Simulation summary

When tetragonal Ag4FCl3 (P4/mmm, #123) (+1% biaxial strain in (110), no Poisson relaxation) is calculated with DFT-PBEsol, the average electron effective mass is 0.28 m₀.
We ran PBE+D3(BJ) on Zr2Br5Cl3 (P1) (-2.4% biaxial strain in the (010) plane) and found that its average electron effective mass is 2.83 m₀.
We ran DFT-r2SCAN on monoclinic Na2Zn2O3 (P21/c, #14) (under biaxial strain of -1.2% in the (100) plane) and found that its average electron effective mass is 0.28 m₀.
We ran WC on monoclinic MgCdZn2O4 (Pm, #6) ([100], [010] shear strain component = +4.5%) and found that its average electron effective mass is 0.16 m₀.